First-principles data

When Rh4LaGe6 in I-42m is calculated with r2SCAN, the mean La Bader volume is 20.6 Å^3, the mean Rh Bader volume is 17.9 Å^3 and the mean Ge Bader volume is 17.4 Å^3.
When GaZn2Ag5Mg in Cmc21 is calculated with r2SCAN, the mean Mg Bader volume is 6.5 Å^3, the mean Ag Bader volume is 19.2 Å^3, the mean Zn Bader volume is 15.8 Å^3 and the mean Ga Bader volume is 18.1 Å^3.
We ran r2SCAN on Ru5FeTa6 in Immm and found that its mean Ta Bader volume is 13.7 Å^3, its mean Fe Bader volume is 13.3 Å^3 and its mean Ru Bader volume is 18.1 Å^3.
When Ga5Rh10Mn4Cr in R-3m is calculated with r2SCAN, the mean Cr Bader volume is 9.6 Å^3, the mean Mn Bader volume is 10.0 Å^3, the mean Rh Bader volume is 16.7 Å^3 and the mean Ga Bader volume is 11.3 Å^3.
When PbSr in Cmcm is calculated with r2SCAN, the mean Sr Bader volume is 23.2 Å^3 and the mean Pb Bader volume is 49.9 Å^3.
When Fe5Nb in F-43m is calculated with r2SCAN, the mean Nb Bader volume is 14.4 Å^3 and the mean Fe Bader volume is 12.6 Å^3.
We ran r2SCAN on Zn2RhSr in R-3m and found that its mean Sr Bader volume is 21.1 Å^3, its mean Rh Bader volume is 27.7 Å^3 and its mean Zn Bader volume is 18.9 Å^3.
We ran r2SCAN+rVV10 on HgBiBr5 in C2/c and found that its mean Bi Bader volume is 22.1 Å^3, its mean Hg Bader volume is 26.1 Å^3 and its mean Br Bader volume is 38.0 Å^3.
When SnAg in P21/m is calculated with r2SCAN, the mean Ag Bader volume is 20.1 Å^3 and the mean Sn Bader volume is 23.8 Å^3.
When Ba2ZnSnS5 in Cmc21 is calculated with r2SCAN+rVV10, the mean Ba Bader volume is 25.8 Å^3, the mean Zn Bader volume is 13.6 Å^3, the mean Sn Bader volume is 15.4 Å^3 and the mean S Bader volume is 29.2 Å^3.
When Sn3Pb2BaTe6 in C2/m is calculated with r2SCAN+rVV10, the mean Ba Bader volume is 28.1 Å^3, the mean Pb Bader volume is 28.6 Å^3, the mean Sn Bader volume is 26.4 Å^3 and the mean Te Bader volume is 41.7 Å^3.
When Pt3Co2V3 in Pmmm is calculated with r2SCAN, the mean V Bader volume is 9.8 Å^3, the mean Co Bader volume is 11.6 Å^3 and the mean Pt Bader volume is 18.0 Å^3.
We ran r2SCAN on Zn2Ba2ClF7 in P21/m and found that its mean Ba Bader volume is 23.7 Å^3, its mean Zn Bader volume is 8.7 Å^3, its mean Cl Bader volume is 27.4 Å^3 and its mean F Bader volume is 13.9 Å^3.
When Re2SbO6 in C2/c is calculated with r2SCAN, the mean Re Bader volume is 10.2 Å^3, the mean Sb Bader volume is 18.1 Å^3 and the mean O Bader volume is 11.7 Å^3.
We ran r2SCAN on W3Cr3B4 in Amm2 and found that its mean W Bader volume is 13.0 Å^3, its mean Cr Bader volume is 9.4 Å^3 and its mean B Bader volume is 8.8 Å^3.
When PuPaMgO6 in P-31c is calculated with r2SCAN+U, the mean Mg Bader volume is 4.7 Å^3, the mean Pa Bader volume is 15.9 Å^3, the mean Pu Bader volume is 14.6 Å^3 and the mean O Bader volume is 14.2 Å^3.
When SnBa3P3 in P21/c is calculated with r2SCAN+rVV10, the mean Ba Bader volume is 28.7 Å^3, the mean Sn Bader volume is 23.7 Å^3 and the mean P Bader volume is 36.8 Å^3.
We ran r2SCAN on TaTiSbO6 in P-1 and found that its mean Ti Bader volume is 7.0 Å^3, its mean Ta Bader volume is 9.1 Å^3, its mean Sb Bader volume is 18.0 Å^3 and its mean O Bader volume is 12.7 Å^3.
We ran r2SCAN on Rh3MnMg2 in Cmmm and found that its mean Mg Bader volume is 5.1 Å^3, its mean Mn Bader volume is 10.8 Å^3 and its mean Rh Bader volume is 21.8 Å^3.
When Fe8Ge in I4/mmm is calculated with r2SCAN, the mean Fe Bader volume is 11.8 Å^3 and the mean Ge Bader volume is 14.6 Å^3.
We ran r2SCAN on HfZrTa4 in F-43m and found that its mean Hf Bader volume is 16.9 Å^3, its mean Zr Bader volume is 16.3 Å^3 and its mean Ta Bader volume is 21.8 Å^3.
We ran r2SCAN on Sn3AlNb12 in Pmmm and found that its mean Nb Bader volume is 17.7 Å^3, its mean Al Bader volume is 14.6 Å^3 and its mean Sn Bader volume is 22.4 Å^3.
We ran r2SCAN on Tb2PtAl6Si4 in R-3m and found that its mean Tb Bader volume is 18.0 Å^3, its mean Pt Bader volume is 39.1 Å^3, its mean Al Bader volume is 7.6 Å^3 and its mean Si Bader volume is 33.1 Å^3.
We ran r2SCAN on Ir2Ca2P in C2/c and found that its mean Ca Bader volume is 13.6 Å^3, its mean Ir Bader volume is 26.4 Å^3 and its mean P Bader volume is 19.0 Å^3.
We ran r2SCAN+rVV10 on Y2PbAt2 in R-3m and found that its mean Y Bader volume is 17.6 Å^3, its mean Pb Bader volume is 44.6 Å^3 and its mean At Bader volume is 52.3 Å^3.
When SnFeBi2O6 in P21/c is calculated with r2SCAN+U, the mean Bi Bader volume is 17.0 Å^3, the mean Fe Bader volume is 9.7 Å^3, the mean Sn Bader volume is 9.8 Å^3 and the mean O Bader volume is 12.8 Å^3.
We ran r2SCAN+rVV10 on InAg2AsSe4 in P1 and found that its mean Ag Bader volume is 20.0 Å^3, its mean In Bader volume is 17.9 Å^3, its mean As Bader volume is 19.2 Å^3 and its mean Se Bader volume is 26.2 Å^3.
We ran r2SCAN on Zr5Sb3S in P63/mcm and found that its mean Zr Bader volume is 16.1 Å^3, its mean Sb Bader volume is 29.6 Å^3 and its mean S Bader volume is 19.4 Å^3.
When Ag5NaCl8 in I-4 is calculated with r2SCAN+rVV10, the mean Na Bader volume is 8.9 Å^3, the mean Ag Bader volume is 17.9 Å^3 and the mean Cl Bader volume is 24.9 Å^3.
We ran r2SCAN on AlNi14Mn in P4/mmm and found that its mean Mn Bader volume is 9.9 Å^3, its mean Ni Bader volume is 11.3 Å^3 and its mean Al Bader volume is 5.0 Å^3.
We ran r2SCAN on InScY3 in Cmcm and found that its mean Y Bader volume is 24.3 Å^3, its mean Sc Bader volume is 24.8 Å^3 and its mean In Bader volume is 43.0 Å^3.
When Cr2Se3 in R-3c is calculated with r2SCAN, the mean Cr Bader volume is 10.8 Å^3 and the mean Se Bader volume is 26.2 Å^3.